{"compound": "Nb5GaSn2", "space_group": "I4/mcm", "method": "r²SCAN", "net spin moment [Bohr magnetons per atom]": 0.00}